| compound | symmetry | case | functional | remark | result |
|---|---|---|---|---|---|
| Cu4Zn3 | R-3 | - | HISS | - | average DOS within approximately ±0.4 eV of the Fermi level 0.216 states/eV per atom |
| Ni₄Pt₄Co | I4/mmm | Ag_Ni defect, 1 in 12 | rev-vdW-DF2 | - | average DOS within approximately ±0.4 eV of the Fermi level 1.433 states/eV per atom; DOS spin polarization near E_F -49.93 %; cell spin magnetic moment 17.75 Bohr magnetons; highest spin moment of any atom 1.843 Bohr magnetons |
| NiAs-type titanium(II) selenide | - | Y_Ti defect, 1 in 18 | GAM | - | average DOS within approximately ±0.4 eV of the Fermi level 0.586 states/eV per atom |
| La3PdAl3Si2 | P31m | neutral N interstitial, 27-atom cell | OFR2 | - | average DOS within approximately ±0.4 eV of the Fermi level 0.445 states/eV per atom |
| Ti₄C₃O | Cmmm | v_Ti× defect (next to 4 C and 2 O), 32-atom cell | PBEsol | - | average DOS within approximately ±0.4 eV of the Fermi level 0.266 states/eV per atom |
| CrAl | Imma | neutral Al-on-Cr antisite, 36-atom cell | SCAN | doubtful | average DOS within approximately ±0.4 eV of the Fermi level 0.582 states/eV per atom; DOS spin polarization near E_F -7.14 %; cell spin magnetic moment 13.89 Bohr magnetons; highest spin moment of any atom 2.297 Bohr magnetons |
| CaRh6Ge3Sb | P-6m2 | - | HSE06 | - | average DOS within approximately ±0.4 eV of the Fermi level 0.272 states/eV per atom |
| La₄Ba | I4/mmm | v_La× defect (next to 4 Ba and 8 La), 25-atom cell | r²SCAN+SOC | - | average DOS within approximately ±0.4 eV of the Fermi level 1.548 states/eV per atom |
| AlTi₆As₂ | P31m | v_As× defect, 27-atom cell | r²SCAN-L | - | average DOS within approximately ±0.4 eV of the Fermi level 0.850 states/eV per atom |
| Mn₂Ti₃ | P4/mmm | Ni_Mn defect (site 1 of 2), 1 in 16 | BEEF-vdW | - | average DOS within approximately ±0.4 eV of the Fermi level 1.180 states/eV per atom; DOS spin polarization near E_F -17.97 %; cell spin magnetic moment 4.223 Bohr magnetons; highest spin moment of any atom 0.800 Bohr magnetons |
| TiCo | Pnma | - | BEEF-vdW | - | average DOS within approximately ±0.4 eV of the Fermi level 0.875 states/eV per atom |
| PdCo₂Sc₃ | P4/mmm | - | HSE06 | - | average DOS within approximately ±0.4 eV of the Fermi level 0.345 states/eV per atom; DOS spin polarization near E_F 33.70 %; highest spin moment of any atom 1.559 Bohr magnetons |
| Hf₂Ge | I4/mcm | Pb_Ge defect, 1 in 8 | HSE06 | - | average DOS within approximately ±0.4 eV of the Fermi level 0.284 states/eV per atom |
| Ni₄Y₂GeAs₃ | P4̄m2 | v_Ni× defect (site 1 of 3), 30-atom cell | SG4 | - | average DOS within approximately ±0.4 eV of the Fermi level 0.489 states/eV per atom |
| CuNi₉Fe₂ | P4/mmm | Cu_Fe× defect, 48-atom cell | PBEsol | - | average DOS within approximately ±0.4 eV of the Fermi level 0.990 states/eV per atom; DOS spin polarization near E_F -51.23 %; cell spin magnetic moment 39.99 Bohr magnetons; highest spin moment of any atom 2.792 Bohr magnetons |
| fluorite-type In₂Au | - | Hg_In defect, 1 in 16 | PBEsol | - | average DOS within approximately ±0.4 eV of the Fermi level 0.332 states/eV per atom |
| TaNbC2 | P31m | neutral Ta vacancy (3-fold site), 36-atom cell | MVS | - | average DOS within approximately ±0.4 eV of the Fermi level 0.379 states/eV per atom |
| Pd₉Nb₂Y | P4/mmm | Nb_Pd× defect (site 3 of 4), 24-atom cell | HISS | - | average DOS within approximately ±0.4 eV of the Fermi level 0.286 states/eV per atom |
| Cu₂SrO₃ | Cmmm | - | SCAN+rVV10 | - | average DOS within approximately ±0.4 eV of the Fermi level 0.304 states/eV per atom |
| TiMo2Ge6 | C222 | neutral Ge vacancy (next to 5 Ge, 2 Mo and 3 Ti), 36-atom cell | optB88-vdW | - | average DOS within approximately ±0.4 eV of the Fermi level 0.435 states/eV per atom |
| AlFe₅Ti₄ | P4/mmm | v_Fe× defect (next to 6 Fe and 8 Ti), 40-atom cell | TM | - | average DOS within approximately ±0.4 eV of the Fermi level 0.635 states/eV per atom |
| Ge₄Si₅C₃ | P3m1 | v_C× defect (site 2 of 3), 36-atom cell | LDA | - | average DOS within approximately ±0.4 eV of the Fermi level 0.256 states/eV per atom |
| Pd2In3 | P-3m1 | Ir substituting for Pd, 1 in 12 | LDA | - | average DOS within approximately ±0.4 eV of the Fermi level 0.334 states/eV per atom |
| VNbTa₂N₄ | Pmm2 | C_N defect (next to 1 Nb, 3 Ta and 2 V), 1 in 16 | PBEsol | - | average DOS within approximately ±0.4 eV of the Fermi level 0.265 states/eV per atom |